low-density amorphous InGaZnO₄ (5.24 g/cm³), Zn atom (bonded to 4 O; 3.81 Å from the defect) at interstitial H (charge +1; as a hydroxyl; nearest metals Ga at 2.4 Å, Zn at 2.5 Å, Ga at 2.7 Å, Ga at 3.4 Å and Zn at 3.5 Å); r2SCAN (remark: such values missed their lab check; a learned potential made the glass); ⁶⁷Zn NMR quadrupolar coupling parameter C_Q 33.9 MHz; asymmetry parameter of the nuclear quadrupole interaction 0.60